Formula; System; Functional; Result
first transition state in the aqueous cleavage of the Ge-O bond of Ge(OH)F2-OSiH3 (a cluster model of SiGe's oxide) by HCl; "3 further explicit waters, etchant at 1 mol/L, its parts already together, associative path; at this point: Ge-Cl forms"; B3LYP-D4/C-PCM; "r(Ge–O_leaving) 1.750 angstrom; abs(ν_imag) 30 cm^-1; interatomic distance r(Ge-Cl) for the developing bond 3.522 angstrom; entering group–reaction centre–leaving group angle 81 degrees"
the second transition state in the aqueous cleavage of the Ge-O bond of GeF3-OSi(OH)3 (a cluster model of a silicate of Ge) by HF; "3 further explicit waters, etchant at 1 mol/L, associative path; at this point: Ge-F forms and H transfer"; B3LYP-D4/C-PCM; "r(Ge–O_leaving) 1.762 angstrom; abs(ν_imag) 62 cm^-1; interatomic distance r(Ge-F) for the developing bond 3.007 angstrom; entering group–reaction centre–leaving group angle 77 degrees"
third transition state in the aqueous cleavage of the Ge-O bond of GeF3-OSi(OH)3 (a cluster model of a silicate of Ge) by H2O2 (keeping its O-O bond); "3 further explicit waters, etchant at 1 mol/L, associative path; at this point: 2 H transfers"; B3LYP-D4/C-PCM; "r(Ge–O_leaving) 1.955 angstrom; abs(ν_imag) 528 cm^-1"